Simulation summary

binary-encounter-Bethe (BEB) theory on Hartree-Fock orbitals with an ωB97M-V threshold predicts that gaseous Be(OH)2 (name: dihydroxoberyllium) (remark: not checked against measurements) has a total electron-impact ionization cross section at 12 eV of 0.0127 Å², a total electron-impact ionization cross section at 15 eV of 0.441 Å², a total electron-impact ionization cross section at 20 eV of 1.45 Å², a total electron-impact ionization cross section at 30 eV of 3.13 Å², a total electron-impact ionization cross section at 50 eV of 4.69 Å² and a total electron-impact ionization cross section at 70 eV of 5.21 Å².

binary-encounter-Bethe (BEB) theory on Hartree-Fock orbitals with an ωB97M-V threshold predicts that gaseous c-C4H3F5 (name: 1,1,2,2,3-pentafluorocyclobutane) (remark: not checked against measurements) has a total electron-impact ionization cross section at 12 eV of 0.0117 Å², a total electron-impact ionization cross section at 15 eV of 0.222 Å², a total electron-impact ionization cross section at 20 eV of 1.19 Å², a total electron-impact ionization cross section at 30 eV of 4.48 Å², a total electron-impact ionization cross section at 50 eV of 8.53 Å² and a total electron-impact ionization cross section at 70 eV of 10.3 Å².

binary-encounter-Bethe (BEB) theory on Hartree-Fock orbitals with an ωB97M-V threshold gives gaseous AlH3 (name: aluminium trihydride) (remark: not checked against measurements) a total electron-impact ionization cross section at 12 eV of 0.196 Å², a total electron-impact ionization cross section at 15 eV of 1.08 Å², a total electron-impact ionization cross section at 20 eV of 2.51 Å², a total electron-impact ionization cross section at 30 eV of 4.07 Å², a total electron-impact ionization cross section at 50 eV of 4.81 Å² and a total electron-impact ionization cross section at 70 eV of 4.69 Å².

binary-encounter-Bethe (BEB) theory on Hartree-Fock orbitals with an ωB97M-V threshold gives gaseous HfCl4(thf) (name: tetrachloro(tetrahydrofuran)hafnium) (remark: not checked against measurements; Hartree-Fock's electronic state may differ from DFT's) a total electron-impact ionization cross section at 12 eV of 0.301 Å², a total electron-impact ionization cross section at 15 eV of 2.61 Å², a total electron-impact ionization cross section at 20 eV of 8.59 Å², a total electron-impact ionization cross section at 30 eV of 17.1 Å², a total electron-impact ionization cross section at 50 eV of 24.4 Å² and a total electron-impact ionization cross section at 70 eV of 26.1 Å².

binary-encounter-Bethe (BEB) theory on Hartree-Fock orbitals with an ωB97M-V threshold gives gaseous AlCl3(C2H4) (name: trichloro(ethylene)aluminium) (remark: not checked against measurements) a total electron-impact ionization cross section at 12 eV of 0.0860 Å², a total electron-impact ionization cross section at 15 eV of 1.75 Å², a total electron-impact ionization cross section at 20 eV of 5.68 Å², a total electron-impact ionization cross section at 30 eV of 11.1 Å², a total electron-impact ionization cross section at 50 eV of 15.5 Å² and a total electron-impact ionization cross section at 70 eV of 16.3 Å².

binary-encounter-Bethe (BEB) theory on Hartree-Fock orbitals with an ωB97M-V threshold gives gaseous [InCl3]2 (name: indium trichloride dimer) (remark: not checked against measurements) a total electron-impact ionization cross section at 12 eV of 0.0698 Å², a total electron-impact ionization cross section at 15 eV of 2.26 Å², a total electron-impact ionization cross section at 20 eV of 8.04 Å², a total electron-impact ionization cross section at 30 eV of 15.6 Å², a total electron-impact ionization cross section at 50 eV of 22.1 Å² and a total electron-impact ionization cross section at 70 eV of 23.6 Å².

binary-encounter-Bethe (BEB) theory on Hartree-Fock orbitals with an ωB97M-V threshold predicts that gaseous Si(OMe)3(OCH2CF3) (name: trimethoxy(2,2,2-trifluoroethoxy)silane) (remark: not checked against measurements) has a total electron-impact ionization cross section at 12 eV of 0.212 Å², a total electron-impact ionization cross section at 15 eV of 1.19 Å², a total electron-impact ionization cross section at 20 eV of 4.34 Å², a total electron-impact ionization cross section at 30 eV of 11.3 Å², a total electron-impact ionization cross section at 50 eV of 18.6 Å² and a total electron-impact ionization cross section at 70 eV of 21.3 Å².

binary-encounter-Bethe (BEB) theory on Hartree-Fock orbitals with an ωB97M-V threshold gives gaseous SnCl4(SMe2) (name: tetrachloro(dimethyl sulfide)tin) (remark: not checked against measurements) a total electron-impact ionization cross section at 12 eV of 0.323 Å², a total electron-impact ionization cross section at 15 eV of 2.70 Å², a total electron-impact ionization cross section at 20 eV of 8.45 Å², a total electron-impact ionization cross section at 30 eV of 16.4 Å², a total electron-impact ionization cross section at 50 eV of 22.9 Å² and a total electron-impact ionization cross section at 70 eV of 24.0 Å².

binary-encounter-Bethe (BEB) theory on Hartree-Fock orbitals with an ωB97M-V threshold predicts that gaseous PO(OH) (name: hydroxooxophosphorus) (remark: not checked against measurements) has a total electron-impact ionization cross section at 12 eV of 0.0691 Å², a total electron-impact ionization cross section at 15 eV of 0.429 Å², a total electron-impact ionization cross section at 20 eV of 1.45 Å², a total electron-impact ionization cross section at 30 eV of 3.28 Å², a total electron-impact ionization cross section at 50 eV of 5.01 Å² and a total electron-impact ionization cross section at 70 eV of 5.58 Å².

binary-encounter-Bethe (BEB) theory on Hartree-Fock orbitals with an ωB97M-V threshold predicts that gaseous nPrCOOH (name: butyric acid) (remark: not checked against measurements) has a total electron-impact ionization cross section at 12 eV of 0.113 Å², a total electron-impact ionization cross section at 15 eV of 0.759 Å², a total electron-impact ionization cross section at 20 eV of 2.99 Å², a total electron-impact ionization cross section at 30 eV of 6.99 Å², a total electron-impact ionization cross section at 50 eV of 10.8 Å² and a total electron-impact ionization cross section at 70 eV of 12.0 Å².

binary-encounter-Bethe (BEB) theory on Hartree-Fock orbitals with an ωB97M-V threshold gives gaseous RhCl4 (name: rhodium tetrachloride) (remark: not checked against measurements; its ionization threshold is unsure; Hartree-Fock's electronic state may differ from DFT's) a total electron-impact ionization cross section at 12 eV of 0.0930 Å², a total electron-impact ionization cross section at 15 eV of 1.33 Å², a total electron-impact ionization cross section at 20 eV of 4.88 Å², a total electron-impact ionization cross section at 30 eV of 9.99 Å², a total electron-impact ionization cross section at 50 eV of 14.4 Å² and a total electron-impact ionization cross section at 70 eV of 15.4 Å².

binary-encounter-Bethe (BEB) theory on Hartree-Fock orbitals with an ωB97M-V threshold predicts that gaseous CrO2Me2 (name: dimethyldioxochromium) (remark: not checked against measurements; its ionization threshold is unsure; Hartree-Fock's electronic state may differ from DFT's) has a total electron-impact ionization cross section at 12 eV of 0.134 Å², a total electron-impact ionization cross section at 15 eV of 0.795 Å², a total electron-impact ionization cross section at 20 eV of 2.91 Å², a total electron-impact ionization cross section at 30 eV of 6.46 Å², a total electron-impact ionization cross section at 50 eV of 9.85 Å² and a total electron-impact ionization cross section at 70 eV of 10.9 Å².

binary-encounter-Bethe (BEB) theory on Hartree-Fock orbitals with an ωB97M-V threshold gives gaseous SiH3(nBu) (name: butylsilane) (remark: not checked against measurements) a total electron-impact ionization cross section at 12 eV of 0.183 Å², a total electron-impact ionization cross section at 15 eV of 1.51 Å², a total electron-impact ionization cross section at 20 eV of 4.95 Å², a total electron-impact ionization cross section at 30 eV of 10.1 Å², a total electron-impact ionization cross section at 50 eV of 14.1 Å² and a total electron-impact ionization cross section at 70 eV of 14.9 Å².

binary-encounter-Bethe (BEB) theory on Hartree-Fock orbitals with an ωB97M-V threshold gives gaseous SnCl3(OiPr) (name: trichloro(isopropoxo)tin) (remark: not checked against measurements) a total electron-impact ionization cross section at 12 eV of 0.143 Å², a total electron-impact ionization cross section at 15 eV of 1.54 Å², a total electron-impact ionization cross section at 20 eV of 6.30 Å², a total electron-impact ionization cross section at 30 eV of 13.3 Å², a total electron-impact ionization cross section at 50 eV of 19.3 Å² and a total electron-impact ionization cross section at 70 eV of 20.6 Å².

binary-encounter-Bethe (BEB) theory on Hartree-Fock orbitals with an ωB97M-V threshold gives gaseous Si(OMe)3(OiPr) (name: isopropoxytrimethoxysilane) (remark: not checked against measurements) a total electron-impact ionization cross section at 12 eV of 0.167 Å², a total electron-impact ionization cross section at 15 eV of 1.53 Å², a total electron-impact ionization cross section at 20 eV of 5.96 Å², a total electron-impact ionization cross section at 30 eV of 13.8 Å², a total electron-impact ionization cross section at 50 eV of 21.3 Å² and a total electron-impact ionization cross section at 70 eV of 23.5 Å².

binary-encounter-Bethe (BEB) theory on Hartree-Fock orbitals with an ωB97M-V threshold predicts that gaseous MoCl6 (name: molybdenum hexachloride) (remark: not checked against measurements; Hartree-Fock's electronic state may differ from DFT's) has a total electron-impact ionization cross section at 12 eV of 0.286 Å², a total electron-impact ionization cross section at 15 eV of 2.30 Å², a total electron-impact ionization cross section at 20 eV of 7.50 Å², a total electron-impact ionization cross section at 30 eV of 14.7 Å², a total electron-impact ionization cross section at 50 eV of 20.6 Å² and a total electron-impact ionization cross section at 70 eV of 21.7 Å².

binary-encounter-Bethe (BEB) theory on Hartree-Fock orbitals with an ωB97M-V threshold gives gaseous CoOF (name: fluorooxocobalt) (remark: not checked against measurements; its ionization threshold is unsure; Hartree-Fock's electronic state may differ from DFT's) a total electron-impact ionization cross section at 12 eV of 0.00885 Å², a total electron-impact ionization cross section at 15 eV of 0.147 Å², a total electron-impact ionization cross section at 20 eV of 0.903 Å², a total electron-impact ionization cross section at 30 eV of 2.36 Å², a total electron-impact ionization cross section at 50 eV of 3.94 Å² and a total electron-impact ionization cross section at 70 eV of 4.63 Å².

binary-encounter-Bethe (BEB) theory on Hartree-Fock orbitals with an ωB97M-V threshold predicts that gaseous CrO2Cl(NH2) (name: amidochlorodioxochromium) (remark: not checked against measurements; its ionization threshold is unsure; Hartree-Fock's electronic state may differ from DFT's) has a total electron-impact ionization cross section at 12 eV of 0.119 Å², a total electron-impact ionization cross section at 15 eV of 0.754 Å², a total electron-impact ionization cross section at 20 eV of 2.72 Å², a total electron-impact ionization cross section at 30 eV of 6.03 Å², a total electron-impact ionization cross section at 50 eV of 9.20 Å² and a total electron-impact ionization cross section at 70 eV of 10.2 Å².

binary-encounter-Bethe (BEB) theory on Hartree-Fock orbitals with an ωB97M-V threshold predicts that gaseous AlH2(OSiMe3) (name: dihydrido(trimethylsiloxo)aluminium) (remark: not checked against measurements) has a total electron-impact ionization cross section at 12 eV of 0.362 Å², a total electron-impact ionization cross section at 15 eV of 1.68 Å², a total electron-impact ionization cross section at 20 eV of 5.69 Å², a total electron-impact ionization cross section at 30 eV of 11.3 Å², a total electron-impact ionization cross section at 50 eV of 15.7 Å² and a total electron-impact ionization cross section at 70 eV of 16.5 Å².

binary-encounter-Bethe (BEB) theory on Hartree-Fock orbitals with an ωB97M-V threshold predicts that gaseous Si(SiH3)Cl3 (name: trichloro(silyl)silane) (remark: not checked against measurements) has a total electron-impact ionization cross section at 12 eV of 0.207 Å², a total electron-impact ionization cross section at 15 eV of 1.58 Å², a total electron-impact ionization cross section at 20 eV of 5.53 Å², a total electron-impact ionization cross section at 30 eV of 10.9 Å², a total electron-impact ionization cross section at 50 eV of 15.0 Å² and a total electron-impact ionization cross section at 70 eV of 15.6 Å².

binary-encounter-Bethe (BEB) theory on Hartree-Fock orbitals with an ωB97M-V threshold predicts that gaseous GeClBr (name: bromochlorogermylene) (remark: not checked against measurements) has a total electron-impact ionization cross section at 12 eV of 0.458 Å², a total electron-impact ionization cross section at 15 eV of 2.10 Å², a total electron-impact ionization cross section at 20 eV of 4.86 Å², a total electron-impact ionization cross section at 30 eV of 8.15 Å², a total electron-impact ionization cross section at 50 eV of 10.4 Å² and a total electron-impact ionization cross section at 70 eV of 10.5 Å².

binary-encounter-Bethe (BEB) theory on Hartree-Fock orbitals with an ωB97M-V threshold gives gaseous GeF2 (name: difluorogermylene) (remark: not checked against measurements) a total electron-impact ionization cross section at 12 eV of 0.0128 Å², a total electron-impact ionization cross section at 15 eV of 0.279 Å², a total electron-impact ionization cross section at 20 eV of 0.940 Å², a total electron-impact ionization cross section at 30 eV of 2.44 Å², a total electron-impact ionization cross section at 50 eV of 3.91 Å² and a total electron-impact ionization cross section at 70 eV of 4.46 Å².

binary-encounter-Bethe (BEB) theory on Hartree-Fock orbitals with an ωB97M-V threshold gives gaseous SiF3 (name: silicon trifluoride) (remark: not checked against measurements; may be wrong, to judge by measurements) a total electron-impact ionization cross section at 12 eV of 0.0874 Å², a total electron-impact ionization cross section at 15 eV of 0.260 Å², a total electron-impact ionization cross section at 20 eV of 0.602 Å², a total electron-impact ionization cross section at 30 eV of 2.13 Å², a total electron-impact ionization cross section at 50 eV of 3.88 Å² and a total electron-impact ionization cross section at 70 eV of 4.64 Å².

binary-encounter-Bethe (BEB) theory on Hartree-Fock orbitals with an ωB97M-V threshold predicts that gaseous CoBr3 (name: cobalt tribromide) (remark: not checked against measurements; Hartree-Fock's electronic state may differ from DFT's) has a total electron-impact ionization cross section at 12 eV of 0.173 Å², a total electron-impact ionization cross section at 15 eV of 2.23 Å², a total electron-impact ionization cross section at 20 eV of 5.85 Å², a total electron-impact ionization cross section at 30 eV of 10.1 Å², a total electron-impact ionization cross section at 50 eV of 13.2 Å² and a total electron-impact ionization cross section at 70 eV of 13.6 Å².

binary-encounter-Bethe (BEB) theory on Hartree-Fock orbitals with an ωB97M-V threshold gives gaseous Ga(OH)3 (name: trihydroxogallium) (remark: not checked against measurements) a total electron-impact ionization cross section at 12 eV of 0.0278 Å², a total electron-impact ionization cross section at 15 eV of 0.503 Å², a total electron-impact ionization cross section at 20 eV of 1.92 Å², a total electron-impact ionization cross section at 30 eV of 4.32 Å², a total electron-impact ionization cross section at 50 eV of 6.74 Å² and a total electron-impact ionization cross section at 70 eV of 7.65 Å².

binary-encounter-Bethe (BEB) theory on Hartree-Fock orbitals with an ωB97M-V threshold predicts that gaseous HfH4 (name: hafnium tetrahydride) (remark: not checked against measurements; Hartree-Fock's electronic state may differ from DFT's) has a total electron-impact ionization cross section at 12 eV of 0.415 Å², a total electron-impact ionization cross section at 15 eV of 1.82 Å², a total electron-impact ionization cross section at 20 eV of 3.81 Å², a total electron-impact ionization cross section at 30 eV of 5.87 Å², a total electron-impact ionization cross section at 50 eV of 6.89 Å² and a total electron-impact ionization cross section at 70 eV of 6.86 Å².

binary-encounter-Bethe (BEB) theory on Hartree-Fock orbitals with an ωB97M-V threshold predicts that gaseous NiFCl (name: chlorofluoronickel) (remark: not checked against measurements; Hartree-Fock's electronic state may differ from DFT's) has a total electron-impact ionization cross section at 12 eV of 0.0196 Å², a total electron-impact ionization cross section at 15 eV of 0.548 Å², a total electron-impact ionization cross section at 20 eV of 1.86 Å², a total electron-impact ionization cross section at 30 eV of 3.90 Å², a total electron-impact ionization cross section at 50 eV of 5.83 Å² and a total electron-impact ionization cross section at 70 eV of 6.45 Å².

binary-encounter-Bethe (BEB) theory on Hartree-Fock orbitals with an ωB97M-V threshold predicts that gaseous PtOBr2 (name: dibromooxoplatinum) (remark: not checked against measurements; its ionization threshold is unsure; Hartree-Fock's electronic state may differ from DFT's; a ground state's spin is unsure) has a total electron-impact ionization cross section at 12 eV of 0.280 Å², a total electron-impact ionization cross section at 15 eV of 2.00 Å², a total electron-impact ionization cross section at 20 eV of 5.03 Å², a total electron-impact ionization cross section at 30 eV of 9.15 Å², a total electron-impact ionization cross section at 50 eV of 12.5 Å² and a total electron-impact ionization cross section at 70 eV of 13.1 Å².

binary-encounter-Bethe (BEB) theory on Hartree-Fock orbitals with an ωB97M-V threshold gives gaseous AlCl3(SMe2) (name: trichloro(dimethyl sulfide)aluminium) (remark: not checked against measurements) a total electron-impact ionization cross section at 12 eV of 0.204 Å², a total electron-impact ionization cross section at 15 eV of 2.35 Å², a total electron-impact ionization cross section at 20 eV of 7.17 Å², a total electron-impact ionization cross section at 30 eV of 13.9 Å², a total electron-impact ionization cross section at 50 eV of 19.4 Å² and a total electron-impact ionization cross section at 70 eV of 20.3 Å².